Computed values

With AM05+SOC, we obtain for fluorite-type cobalt disilicide (Fm$\bar{3}$m) an electronic density of states near the Fermi level (within about 0.2 eV) of 0.351 states/eV per atom and a mean Fermi speed of 7.332 10⁵ m/s.